Simulation summary

Calculations on an O atom (bonded to 1 Ga and 3 Zn; 2.66 Å from the defect) at an O vacancy (charge +2; the missing O was bonded to 2 Ga and 3 Zn; nearest metals Zn at 2.1 Å, Ga at 2.2 Å, Zn at 2.4 Å, Zn at 2.4 Å and Ga at 2.8 Å) in a-InGaZnO4 (low density, 5.53 g/cc) with HSE06 on r²SCAN geometries (remark: such values missed their lab check; a learned potential made the glass; includes a lasting rearrangement of the glass) yield a quadrupole coupling C_Q of ¹⁷O of -2.72 MHz.